Calculated properties

According to DD-RSH-CAM, Zn on Ca's site in CaF2 [Fm-3m] (remark: this charge state isn't settled) has a distance from the Zn atom to its nearest neighbour, F (charge -2) of 2.77 Å and a displacement of the Zn atom from the lattice site (charge -2) of 0.00 Å.